Crystal & Symmetry & Case & Method & Remark & Result & measured \\
\hline
GaNi3 & - & (111)-oriented film, thickness ≈ 8 Å, Si substituted for the outermost Ga & PBEsol & - & density of electronic states g(E) within roughly 0.2 eV on either side of the Fermi level 1.059 states/eV per atom; spin polarization around the Fermi energy -32.87 %; largest local spin magnetic moment μ_spin 0.187 Bohr magnetons & - \\
half-Heusler NiHfSi & - & (110) surface plane, 8.1 Å thick film & RPBE & doubtful: it includes the strain energy of another functional's geometry & γ_surf 2.14 J m-2 & - \\
ordered Hf0.75Zr0.25O2 & I-42m & - & r²SCAN & - & highest Gamma-point phonon wavenumber of the calculated cell 717.8 cm-1; mixing enthalpy with respect to P42/nmc ZrO2 and P42/nmc HfO2 0.375 meV per atom & - \\
HfSn3Se3S5 & - & sheet & PBE & - & calculated band gap 0.44 eV & - \\
In & P63/mmc & (0001) surface plane, 8.1 Å thick film & LDA & - & γ_surf 0.44 J m-2 & In (I4/mmm): mean surface energy = 0.63 J/m² (generally measured just below the melting point) \\
Sn3SrBa2O9 & P-3m1 & - & rigid-ion Morse (force field) & - & isotropic shear modulus μ (Hill approximation) 91.87 GPa; VRH Young's modulus 229.9 GPa; elastic constant C11 278.8 GPa; elastic constant C12 93.20 GPa; elastic constant C13 91.13 GPa; elastic constant C33 279.2 GPa & - \\
WTa & Cmmm & (100) surface plane, 11.2 Å thick film & PET-MAD-S 1.6 (machine-learned potential) & - & γ_surf 3.52 J m-2 & - \\
HgPt3 & Pm-3m & - & LDA & doubtful: it includes the strain energy of another functional's geometry & formation energy 0.05 eV atom⁻¹ & - \\